Computed values

crystal  symmetry  method  computed band gap [eV]
CsMgAs  P4/nmm  G0W0 with spin-orbit coupling  2.21
SnPO3F  P2_1/c  HSE06  4.45
Li8TeO6  R-3  HSE06  3.61
Cs3AsO4  Pnma  HSE06  5.28